Computed values

| Crystal | Symmetry | Functional | Remark | Incompressibility [GPa] |
|---|---|---|---|---|
| Zr4SiC2Sb | P-6m2, No. 187 | MACE-MPA-0 (machine-learned potential) | - | 152 |
| Mg3CdO4 | C2/m | MACE-MPA-0 (machine-learned potential) | - | 138 |
| Ba2Co3IrCu2 | Pm, No. 6 | DFT (PBEsol) | - | 79 |
| Ca2Zn2GeSn | P-6m2, No. 187 | HSE06 hybrid DFT | - | 48 |
| Zn2Sn2S3Se | Cm, No. 8 | DFT (PBEsol) | - | 23 |
| Co2AlSi | P4/mmm, No. 123 | HSE06 hybrid DFT | - | 208 |
| LaZnSi | P6_3/mmc, No. 194 | HSE06 hybrid DFT | - | 80 |
| AgBiSnS4 | Imma, No. 74 | DFT (PBEsol) | - | 63 |
| Ge2SnS4 | C2/m, No. 12 | DFT (PBEsol) | - | 38 |
| LaY2HfO | P4/mmm, No. 123 | SevenNet-0 (machine-learned potential) | doubtful: it relaxed to a cell whose proportions differ from the given one's by over 8% | 63 |
| MgBePH | P3m1, No. 156 | DFT (PBEsol) | - | 73 |
| KLi2SbSe4 | I-42m, No. 121 | DFT (PBEsol) | - | 23 |